According to rev-vdW-DF2, an ordered monolayer of the phosphonic acid C18H39O3P (R-PO(OH)2 → RPO3H* + H*, R = octadecyl, H* on a surface anion) on bare hexagonal La2O3(0001) (4.99 molecules per nm², 2 per cell) (remark: protons moved, so the layer isn't quite the equation's product; includes a rearrangement of the surface) has a number of gauche dihedrals in the tail chains of 0 per cell, an average number of bonds formed with the substrate of 5 per molecule and an average O–La bond length (molecule–surface) of 2.70 Å.
According to r2SCAN, migration of the N interstitial in Ti [#194] (highest-energy TS for 3D migration, N neighbors: 5 Ti) (remark: rough, from a coarse k-mesh) has a relaxation volume of 7.6 Å3.
According to ωB97M-V/SMD//B3LYP-D4, H₃PO₄-mediated Zn–Se bond scission in the ZnSe model cluster Zn(OH)(H₂O)₂-SeH in water (microsolvated by 3 extra waters, 1 mol/L etchant, metal binds the entering ligand first) (remark: this method missed its lab check; the metal has fewer neighbors than in many solids, so may react far more easily than its film; the metal may hold too few waters; ωB97M-V's barriers on metals are below measured ones) has an overall free-energy barrier ΔG‡ (25 °C, largest climb from the reactants or any earlier minimum) of 47.1 kJ/mol and a base-10 logarithm of the per-bond Eyring rate in s⁻¹ at 25 °C and an etchant concentration of 1 mol L⁻¹ of 4.5.
At the HSE06 level, Nb on Ga's site in CuAu-I ordered InGaAs2 [P-4m2] (an ordered alloy, in its lowest form at each charge) (remark: not checked against measurements) shows a (+/0) donor level above the valence band of 0.40 eV, a pressure coefficient of the (+1/0) charge transition level with respect to the valence band edge of -2 meV/GPa and a pressure dependence of the (+1/0) level depth below EC, d(EC − ET)/dP of 106 meV/GPa.
According to optB86b-vdW on r²SCAN geometries, Ga diffusing by the vacancy mechanism in NiSi₂ [#225] (on the Si sublattice, in a pair with one Si vacancy) (remark: not checked against measurements) has a vacancy–solute binding energy, positive for attraction of -0.08 eV.
According to ωB97M-V/SMD//B3LYP-D4, the splitting of the silicon model compound Si(SiH₃)F₂-SiH₃ at the Si-Si bond by the HF₂⁻ anion in water (2 extra explicit H2O, [etchant] = 1 M, associative pathway) (remark: this method missed its lab check) has an electronic energy of the reactant complex relative to the isolated reactants of -40.4 kJ/mol, an electronic energy of the Si–F bond-forming first transition state with respect to the separated reactants of -44.0 kJ/mol, an Eel(INT1, adduct) − Eel(separated reactants) of -60.7 kJ/mol, an electronic energy change from the separated reactants to the second transition state, in which the Si–Si bond is cleaved of 1.4 kJ/mol, an electronic energy of the second intermediate (bond cleaved, new group on the central atom) relative to the separated reactants of -1.8 kJ/mol and an electronic energy of the third transition state relative to the separated reactants (Si-O forms and 3 H transfers) of 4.9 kJ/mol.
At the HSE06 level, the point defect Fe_Si in zincblende SiGe (an ordered alloy, charge -2, spin 2, about Td symmetry, nucleus: Si with 4 Ge at 2.38 to 2.40 Å, 3.94 Å from the atom with the most spin, mean of 12 alike) (remark: rough, as it's sensitive to the k-mesh; the isotropic part lacks core polarization) shows a smallest-magnitude principal value of the ²⁹Si hyperfine tensor of -4.32 MHz, an intermediate-magnitude principal value of the ²⁹Si hyperfine tensor of -4.35 MHz and a largest-magnitude principal value of the ²⁹Si hyperfine tensor of -7.06 MHz.
According to ωB97M-V//ωB97X-D3(BJ), the gas-phase dissociative ionization e⁻ + Mo(CO)5(NMe3) → Mo(CO)4(NMe3) + CO⁺ + 2 e⁻ (remark: not checked against measurements) has a reaction threshold energy from thermochemistry at 0 K of 15.63 eV.
At the rev-vdW-DF2 level, the band of the Si-C stretch of CH3 bonded to Si (mixed with the wag of SiH2 bonded to C and Ge; one mode per cell) at the reacting site after the step SiH3CH3(g) → SiH2CH3* + H* (at two bonded surface atoms (bare Ge and bare Ge)) on otherwise H-covered Si(110) (1.3 nm² cell) (remark: the product may have lower forms) shows a harmonic vibrational wavenumber ν̃ of 686 1/cm.
At the r²SCAN on HSE06 geometries level, the point defect Mn_Ti in anatase TiO₂ (charge +1, spin 2, about Cs symmetry, nucleus: O with 1 Mn at 1.84 Å and 2 Ti at 1.95 to 1.99 Å, 1.84 Å from the atom with the most spin) (remark: a lower, rearranged state exists; a state with opposed spins is lower; the ground state is unsure) shows a nuclear quadrupole coupling constant of ¹⁷O of -3.81 MHz and a ∫(ρ↑ − ρ↓) dV over the atom's Voronoi cell of 0.036 electrons.
According to r²SCAN+rVV10, a surface W atom (bonded to 10 W, and to C of the adsorbate; 0.1 Å above the adsorbate-free surface's top heavy atom; one of 2 alike) beside the adsorbed product of the step Ni(CO)4 → Ni(CO)3* + CO* on bare (110)-oriented tungsten surface (adsorbed at an areal density of 0.88/nm²) (remark: the product may have lower forms) has a W-W bond length (min) of 2.71 Å, a longest W-W bond distance of 3.19 Å and a distance from surface W to the bonded C atom of the adsorbate of 1.99 Å.
According to r2SCAN, a Ga atom (bonded to 4 O; 2.83 Å from the defect) at interstitial H (charge +1; as a hydroxyl; nearest metals Ga at 2.4 Å, Ga at 2.5 Å, Ga at 2.6 Å, Ga at 2.8 Å and Ga at 3.1 Å) in amorphous In-Ga oxide (In:Ga = 1:5) (remark: not checked against measurements; a learned potential made the glass; includes a lasting rearrangement of the glass; without the cell's charged background, about 0.2 eV higher per unit of positive charge; with the core hole its sign may differ) has an initial-state ΔBE(Ga 1s) vs. the Ga mean in the defect-free film of -0.27 eV and an initial-state ΔBE(Ga 1s) vs. the same atom without the defect of 0.00 eV.
At the HSE06 on r²SCAN geometries level, AlAs (F-43m) with Te on 1.56% of the As sites (3.4×10²⁰ cm⁻³) (periodic array of neutral dopants, at the undoped r2SCAN lattice, no spin-orbit coupling) (remark: not checked against measurements) shows an electron–dopant scattering potential (rms matrix element × cell volume) for states 1.11 Å⁻¹ apart and 0.00 eV from the band edge of 95 eV Å³.
According to r²SCAN on r²SCAN+rVV10 geometries, one Kr atom in non-crystalline InGaZnO₄ (min.-energy site, 1 cell, d(center–nearest atom) = 2.12 Å in pristine glass, min. contact d(Kr···Zn) = 2.74 Å) (remark: not checked against measurements; a learned potential made the glass; bonds of the glass change) has an incorporation energy relative to the isolated gas species (negative if bound) of 1.44 eV.
At the TASK on r²SCAN geometries level, InAlP₂ (P-4m2) doped with germanium to 6.8×10²⁰ cm⁻³ (6.25% of the aluminum sites) (ordered alloy supercell, periodic charge-neutral doping, pristine r2SCAN lattice constants, SOC not included) (remark: not checked against measurements) shows a theoretical centroid of the majority-spin Ge s-derived in-gap level, measured from the valence band maximum of 1.85 eV, a theoretical onset of the majority-spin Ge s-derived gap state above the VBM of 1.72 eV, a theoretical majority-spin Ge s gap-level top, E − E_VBM of 1.94 eV, a filling of the majority-spin Ge s level in the gap of 100 % and an on-site Ge contribution to the majority-channel Ge s state in the forbidden gap of 29 %.
According to ωB97M-V/C-PCM//B3LYP-D4, the aqueous cleavage of the Si-N bond of Si(OSiH3)3-NHSiH3 (a cluster model of silicon oxynitride) by H2PO4⁻ (3 further explicit waters, etchant at 1 mol/L, associative path) (remark: this method missed its lab check) has a ΔG of the product complex vs. separated reactants (25 °C) of 7.8 kJ/mol.
According to ωB97M-V//ωB97X-D3(BJ), the gas-phase dissociative ionization e⁻ + SbCl2(OSiMe3) → SbCl(OSiMe3) + Cl⁺ + 2 e⁻ (remark: not checked against measurements) has a reaction threshold energy from thermochemistry at 0 K of 16.51 eV.
At the HSE06+D3(BJ) level, an S vacancy near the interface of amorphous HfO₂ on one-layer WS₂ (located in the single layer of WS₂, 1.5 Å off interface #1) (remark: one site in one model; one charge is only metastable; this method missed its lab check) shows an E(-1/-2) − Ev, 1L-WS₂ of 2.16 eV.
According to BEEF-vdW on rev-vdW-DF2 geometries, an ordered monolayer of the alcohol C4H10O (R-OH → RO* + ½ H2, R = butyl) on bare (111)-oriented silver surface (2-molecule cell, 3.97 molecules/nm²) (remark: this kind of calculation missed its lab check; such changes were mostly too negative) has a ΔΦ of -0.58 eV.
According to LDA, an α-In2Se3-type monolayer of AlInSSe2 (Se-Al-S-In-Se from the bottom) (the polar form is the one with its fourfold metal below, in a form with the polarity reversed, on its own relaxed lattice) (remark: not checked against measurements) has an energy difference ΔE with respect to the polar phase of 135.55 meV per 5-atom cell.
According to r²SCAN+rVV10, a single Pd atom adsorbed on clean GaAs(110) (remark: this method missed its lab check on metal adatoms; it lies within the top layers, so is no ordinary adatom) has an adsorption energy relative to the free atom (negative = bound) of -3.930 eV.
According to r²SCAN ΔSCF on r²SCAN+rVV10 geometries, an Al atom (in C2H6Al; bonded to 2 C, and to 2 P of the surface) of the adsorbed product of the step AlMe3 → AlMe2* + Me* on bare InP(110) (coverage 0.68 per nm²) (remark: not checked against measurements; the product may have lower forms) has a binding-energy shift ΔEB of the Al 2p3/2 level relative to Al with 3 C neighbors in gaseous Me3Al of -1.36 eV, an initial-state Al 2p3/2 chemical shift relative to Al bonded to 3 C in gaseous trimethylaluminum (AlMe3) of 1.12 eV and a screening contribution to the Al 2p3/2 binding-energy shift relative to gas-phase TMA (Al bonded to 3 C) of -2.48 eV.
At the r2SCAN level, Si substituted for the threefold-coordinated Al of a dangling bond backed by three N, near the interface of Si₃N₄ with the polar faces of Al₀.₂₅Ga₀.₇₅N (in the Al₀.₂₅Ga₀.₇₅N layer, 0.7 Å from its metal-polar (0001) boundary with Si₃N₄ (interface 1)) (remark: one site in one model; shallow levels aren't counted; the defect moves or rebonds away from this site) shows a charge state with minimum formation energy at the Al₀.₂₅Ga₀.₇₅N VBM of 2 e and a stable defect charge state at EF = EC of Al₀.₂₅Ga₀.₇₅N of 0.00 e.
According to PBEsol on HSE06 geometries, the Al_Hf-Sc_Hf associate in polar orthorhombic HfO₂ [#29] (charge -1, spin 1/2, about C1 symmetry, nucleus: Hf with 7 O at 2.06 to 2.33 Å, 3.61 Å from the atom with the most spin) (remark: this charge is never the stable one; the electron may be partly the host's own) has a ∫(ρ↑ − ρ↓) dV over the atom's Voronoi cell of 0.000 electrons.
At the r2SCAN level, Ge at the Cu/TaN coincidence phase boundary, (111) plane of Cu against the Ta-terminated (0001) plane of WC-type TaN (areal solute density 1/0.66 nm⁻², commensurate 4:3 surface cells, θ = 30°, ε(TaN) = -0.6%, -0.6%) (remark: not checked against measurements; an idealized interface, with no sites tried inside the TaN; the host has moments that may be an artifact; the conductor would break within itself first) shows a surface segregation energy, substitutional solute in bulk Cu to the Cu fracture surface, negative if bound of -0.84 eV.
According to HSE06 on r²SCAN geometries, a Zn atom (bonded to 4 O; 3.14 Å from the defect) at interstitial H (charge -1; as a hydroxyl; nearest metals Zn at 2.5 Å, Zn at 2.7 Å, Zn at 2.8 Å, Zn at 2.8 Å and Ga at 3.0 Å) in amorphous In-Ga-Zn oxide (In:Ga:Zn = 1:1:4) (remark: such values missed their lab check; a learned potential made the glass; metals trap two of the electrons, and in HSE06 such forms are almost never as stable as charge +1; the sign means little, as η is near 1) has a ⁶⁷Zn NMR quadrupolar coupling parameter C_Q of -13.6 MHz.
According to r²SCAN-D4/SMD//B3LYP-D4, the aqueous cleavage of the Hf-O bond of Hf(OH)F2-OHf(OH)3 (a cluster model of HfO2) by OH⁻ (3 further explicit waters, etchant at 1 mol/L, hydrolysis) (remark: this method missed its lab check; includes the metal's uptake of water; the metal may hold too few waters; forms with a further bridge, which can be much lower, were left out) has a Gibbs energy change ΔG for forming the prereaction complex from the separated reactants at 25 °C of -163.3 kJ/mol, a ΔGTS relative to the free reactants for Hf–O bond scission at 25 °C of -103.4 kJ/mol and a ΔG of the product complex vs. separated reactants (25 °C) of -117.8 kJ/mol.
According to r²SCAN+rVV10, a Co atom (bonded to N and 3 C) of intact adsorbed Co(CO)3(NO) on bare (111)-oriented rhodium surface (adsorbed at an areal density of 1.01/nm²) (remark: at best metastable, as a reacted form is lower) has a bond length d(Co-N) of 1.62 Å, a bond length d(Co-C) of 2.03 Å and a height h above the top non-H atom of the adsorbate-free slab of 2.2 Å.
At the PBEsol on rescaled r²SCAN geometries level, HfN [#225] (remark: not checked against measurements) shows an area-normalized bulk ballistic conductance G_bal/A along [1-21] at 300 K of 1.17 ×10¹⁵ S/m².
According to PBEsol on HSE06 geometries, Be on Ga's site next to Ti on Ga's site in β-Ga2O3 [C2/m] (charge +1, spin 1/2, on the Ga site with 4 O at a mean 1.84 Å and the Ga site with 6 O at a mean 2.00 Å, about Cs symmetry, nucleus: Ga with 6 O at 1.94 to 2.10 Å, 4.18 Å from the atom with the most spin, mean of 2 alike) (remark: the isotropic part lacks core polarization) has an isotropic hyperfine parameter a(⁶⁹Ga) of -9.41 MHz and an axial hyperfine coupling constant b of ⁶⁹Ga (with A∥ = a + 2b) of 0.19 MHz.
According to dielectric-dependent range-separated hybrid r²SCAN, Ti replacing one W atom in an isolated Janus WSSe monolayer of 2H type has an equilibrium charge state at midgap of -1 e, a most positive stable charge state of 1 e and a smallest stable q (signed) of -2 e.
At the r²SCAN+rVV10//rev-vdW-DF2 level, H₂ adsorbed on Ir(111) precovered with 2.5 Me-amd per nm² (1.61 nm² cell, Me-amd: N,N'-dimethylacetamidinate) (remark: the same calculation in rev-vdW-DF2 missed its lab check on clean surfaces) shows a binding energy to the surface (negative if bound) of -0.10 eV.